Simulation summary

As4La6P (space group Cmcm) | r2SCAN+rVV10 | formation energy: -1.62 eV atom⁻¹
Y2AuAl8 (space group P4/mmm) | DFT-r2SCAN | mean atoms-in-molecules (AIM) basin volume for Y: 15.7 Å³ | mean atoms-in-molecules (AIM) basin volume for Au: 37.6 Å³ | mean atoms-in-molecules (AIM) basin volume for Al: 17.4 Å³
MgInSn2 intermetallic (space group P4/mmm) | DFT-r2SCAN | 450 nm reflectance: 85 % | 550 nm reflectance: 82 % | 633 nm reflectance: 83 % | 650 nm reflectance: 83 %
Rb2SeS3 (space group C2/c) | r2SCAN+rVV10 | avg. Bader charge (Rb): 0.81 e | avg. Bader charge (Se): 0.08 e | avg. Bader charge (S): -0.57 e
GeH3SBr3 (space group Pc) | r2SCAN+rVV10 | magnitude of the S quadrupole coupling constant: 21.4 MHz | highest-frequency S NQR line: 10.8 MHz
ZrTiSnO6 (zirconium titanium tin oxide) (space group P4_2nm) | DFT-r2SCAN | calculated band gap E_g: 2.51 eV
NiGeO3 (space group Pmma) | r2SCAN+U | shear modulus μ: 38.7 GPa | E: 100 GPa | Poisson's coefficient ν: 0.30 | D_calc: 5.39 g/cc | bulk modulus of elasticity: 59.3 GPa | universal elastic anisotropy index: 5.2
LaMg9Al3 intermetallic (space group C2/m) | DFT-r2SCAN | N(E_F): 0.36 per eV per atom